Simulation summary

According to HSE03, a Nb8V2Mo(110) slab [C2/m] (8.7 Å film) has an average DOS within approximately ±0.2 eV of the Fermi level of 1.001 states/eV per atom. According to r2SCAN+SOC, a Sc3Pt3CuGe2(10-10) slab [P-62m] (11.4 Å film) has an average DOS within approximately ±0.2 eV of the Fermi level of 0.609 states/eV per atom. At the r²SCAN level, a (100) film of Mg2Ir3Zn6 (about 9 Å thick (on the ordered crystal's own axes)) shows an average DOS within approximately ±0.2 eV of the Fermi level of 0.457 states/eV per atom. According to PBEsol, an elemental silver(311) slab [Fm-3m] (7.3 Å film) has an average DOS within approximately ±0.2 eV of the Fermi level of 0.265 states/eV per atom. At the OFR2 level, a (100)-oriented film of TiNi2Al5 (about 8 Å thick (on the ordered crystal's own axes)) shows an average DOS within approximately ±0.2 eV of the Fermi level of 0.534 states/eV per atom. At the HSE12s level, the (010) surface of Au6Ag5Ge [C2/m] (4.3 Å film) shows an average DOS within approximately ±0.2 eV of the Fermi level of 0.307 states/eV per atom. According to HSE06, a Rh2NiGe(110) slab [Fm-3m] (6.2 Å film) (remark: doubtful: the cells may be in different spin or electronic states, so their differences needn't come from the stated change) has an average DOS within approximately ±0.2 eV of the Fermi level of 0.207 states/eV per atom, a spin polarisation near the Fermi level of 23.19 % and a maximum spin magnetic moment on a single atom of 1.373 μ_B. At the PBEsol level, a PtAg(010) slab [Pmmn] (4.7 Å film) shows an average DOS within approximately ±0.2 eV of the Fermi level of 0.709 states/eV per atom.